First-principles data

hydroxylated anatase TiO<sub>2</sub>(001) slab with 4.7 terminally bound OH per nm² of surface, surface Ti atom (bonded to 5 O, and to Cl of the adsorbate; 1.6 Å below the adsorbate-free surface's top heavy atom; one of 2 alike) beside intact adsorbed Si(nPr)Cl3, adsorption density 0.78 nm⁻²
functional: r²SCAN ΔSCF on r²SCAN+rVV10 geometries
remark: its lab check passed, but had no case like this; the real surface's full reconstruction is left out; less sure for a transition metal in a compound
core-level Ti 2p3/2 binding-energy shift (relative to the substrate's own line): -0.06 eV
initial-state part of the Ti 2p3/2 shift (relative to the substrate's own line): -0.11 eV
final-state (screening) part of the Ti 2p3/2 shift (relative to the substrate's own line): 0.05 eV